We ran r²SCAN on HgMgS₂ (Cm) (remark: without LO-TO splitting) and found that its highest Γ-point phonon frequency is 344 cm-1.

We ran r2SCAN+rVV10 on SrCl₂·2H₂O (C2/c) and found that its energy above the hull (EAH) is 0.0 meV/atom, its energy of cohesion is 3.90 eV atom⁻¹ and its mass per unit volume is 2.75 g cm⁻³. When it is measured, the density is 2.6715 g/cm³ (298 K).

We ran r²SCAN on FHoMoO₄ (P2₁/c) (remark: 4f levels left out) and found that its energy above the hull (EAH) is 0.0 meV/atom and its mass per unit volume is 5.94 g cm⁻³.

When holes in kesterite-type Ag₂GeSe₄Zn is calculated with r2SCAN + SOC (remark: The undoped crystal's own electrons and holes change the coefficient by 10 μV/K or more up to 10¹⁹ per cm³ at 900 K, and the second set's often at heavier doping and lower temperature too. Those values, of which some even have their sign reversed, hang on the gap, and on giving electrons and holes the same relaxation time. r2SCAN usually makes a gap too narrow. HSE06 gives these bands a gap of 1.23 eV), the peak thermoelectric power factor per relaxation time at 300 K is 12 ×10¹⁰ W/(m K² s), the peak thermoelectric power factor per relaxation time at 600 K is 32 ×10¹⁰ W/(m K² s) and the peak thermoelectric power factor per relaxation time at 900 K is 46 ×10¹⁰ W/(m K² s).

When tetragonal spinel NiO₄Rh₂ is calculated with r2SCAN+U and HSE06, the ωLO,max is 641 cm-1.

We ran HSE06 + SOC on negative charge carriers (e⁻) in Ag₃P₇Si (P2₁/m) and found that its S (600 K, doping 1e+18 cm⁻³) is -569 μV K⁻¹, its S (600 K, doping 1e+19 cm⁻³) is -373 μV K⁻¹, its S (600 K, doping 1e+20 cm⁻³) is -194 μV K⁻¹ and its S (600 K, doping 1e+21 cm⁻³) is -61 μV K⁻¹.

When AgCaFTe (P4/nmm) is calculated with r²SCAN, the one-dimensional r.m.s. amplitude of vibration of silver atoms at 298 K is 0.138 Å, the one-dimensional r.m.s. amplitude of vibration of calcium atoms at 298 K is 0.108 Å, the one-dimensional r.m.s. amplitude of vibration of tellurium atoms at 298 K is 0.102 Å and the one-dimensional r.m.s. amplitude of vibration of fluorine atoms at 298 K is 0.109 Å.

We ran r²SCAN on MnS₄Sc₂ (C2/m) (for T = 300 K) and found that its median heat-carrier MFP is 17 nm, its median phonon group velocity (heat-carrying modes) is 3.1 km/s and its median τ of heat-carrying phonons is 5.1 ps.

We ran r2SCAN and r2SCAN+rVV10 on AsPS₃ (Ima2) and found that its ωLO,max is 688 cm-1.

We ran r2SCAN + SOC on negative charge carriers (e⁻) in langasite-type Ge₂La₃O₁₄SbZn₃ and found that its S (900 K, doping 1e+18 cm⁻³) is -539 μV K⁻¹, its S (900 K, doping 1e+19 cm⁻³) is -343 μV K⁻¹ and its S (900 K, doping 1e+20 cm⁻³) is -160 μV K⁻¹.

We ran r²SCAN on Nd2O2(O2) (C2/m) and found that its αe is 2.49, its e⁻ polaron binding energy is 156 meV, its effective mass of the electron polaron is 1.5 m₀, its Fröhlich polaron coupling constant for holes is 3.43, its binding energy of the hole polaron is 217 meV and its m_pol (holes) is 4.4 m₀.

When BiCoO₅P (P2₁/c) is calculated with r2SCAN+U and HSE06, the strongest IR peak position is 1022 cm-1, the intensity of the strongest IR band is 1073 km/mol, the combined IR intensity of all vibrational modes is 6456 km/mol and the ωLO,max is 1117 cm-1.

We ran HSE06 on CuAu-ordered AsGa₂Sb and found that its ion-clamped dielectric constant is 12.7, its optical index n is 3.56, its n_max − n_min is 0.031, its reflectance in the transparent region below the gap is 0.315 and its electronic polarisability is 19.3 Å³ per formula unit.

We ran HSE06 + SOC on negative charge carriers (e⁻) in CuLa₄LiO₈ (Cmmm) and found that its peak thermoelectric power factor per relaxation time at 300 K is 9.4 ×10¹⁰ W/(m K² s), its peak thermoelectric power factor per relaxation time at 600 K is 18 ×10¹⁰ W/(m K² s) and its peak thermoelectric power factor per relaxation time at 900 K is 25 ×10¹⁰ W/(m K² s).

When Ca₂CsKSb₂ (P4mm) is calculated with r2SCAN+rVV10, the cv at 298 K is 0.294 J/g·K.

We ran r2SCAN+rVV10 on CaN₂Sn₂ (R3̄m) and found that its first moment of the normalized calcium partial phonon density of states is 238 cm-1, its first moment of the normalized tin partial phonon density of states is 125 cm-1 and its first moment of the normalized nitrogen partial phonon density of states is 413 cm-1.

When Li2W2O7 (P-1) (at 600 K) is calculated with r²SCAN, the κph ∥ a is 3.0 W m-1 K-1, the lattice thermal conductivity along the b axis is 1.7 W m-1 K-1 and the κ_lat (c axis) is 2.2 W m-1 K-1.

When Ba₃Ca₂SrTe₆ (C2/m) (for T = 600 K) is calculated with r2SCAN+rVV10, the phonon thermal conductivity in the a direction inside one 100 nm grain is 1.6 W m-1 K-1, the intragrain lattice thermal conductivity along b for a grain size of 100 nm is 1.6 W m-1 K-1 and the intragranular κ_lat along the c axis (grain size 100 nm) is 1.6 W m-1 K-1.

We ran r2SCAN+U on NiO₆PbSr₃ (R3̄c) (for T = 300 K) and found that its lattice contribution to the thermal conductivity is 4.4 W m-1 K-1, its κL (isotopically pure) is 4.4 W m-1 K-1, its phonon thermal conductivity κph in grains of size 100 nm is 3.1 W m-1 K-1, its lattice thermal diffusivity is 1.8 mm²/s, its constant-volume heat capacity is 2.52 MJ/(m³ K) and its mode-heat-capacity-weighted average anharmonic linewidth as a percentage of frequency is 2.4.

We ran r2SCAN+rVV10 on MgGa2Se4 (I-4) (at 600 K) and found that its size of cubic forces relative to harmonic forces in per cent for classical thermal motion is 26, its 4ph percentage of the scattering rate of heat-carrying modes is 14 and its coherence contribution to lattice thermal conductivity in percent is 3.

When LaRh (Cmcm) is calculated with r²SCAN, the plasma frequency ωp is 3.0 eV, the root mean square electron velocity on the Fermi surface is 0.51 ×10⁶ m/s, the D(EF) including both spins is 0.33 per eV per atom, the λ is 0.23, the transport EPC parameter is 0.23 and the median phonon energy weighted by α_tr²F(ω)/ω is 9.2 meV.

When calcite BLuO₃ (R3̄c) (for T = 600 K) is calculated with r²SCAN, the frequency at which the normalised accumulated lattice thermal conductivity for 100 nm crystallites reaches 50% is 78 cm-1 and the frequency at which the normalised accumulated lattice thermal conductivity for 100 nm crystallites reaches 90% is 238 cm-1.

When Al₁₄Ca₁₁O₃₂ (C2) is calculated with r²SCAN, the αe is 2.49, the e⁻ polaron binding energy is 172 meV, the effective mass of the electron polaron is 0.90 m₀ and the mean polar LO phonon energy is 67 meV.

When M-LiO₈Ta₃ is calculated with r²SCAN, the Li rms displacement from equilibrium along a, ⟨u_a²⟩^(1/2), at 298 K is 0.140 Å, the rms vibrational amplitude of Li in the b direction at 298 K is 0.175 Å, the √⟨u_c²⟩ of Li at 298 K is 0.123 Å, the Ta rms displacement from equilibrium along a, ⟨u_a²⟩^(1/2), at 298 K is 0.066 Å, the rms vibrational amplitude of Ta in the b direction at 298 K is 0.064 Å and the √⟨u_c²⟩ of Ta at 298 K is 0.067 Å.